DFT results

rev-vdW-DF2 gives atomic H adsorbed on Ru/Si-terminated CsCl-type RuSi(110) precovered with 16.5 Ru per nm² (0.97 nm² cell) (remark: the program warned about an electronic state) a d_min(H–Ru), adsorbate H to surface Ru of 1.84 Å.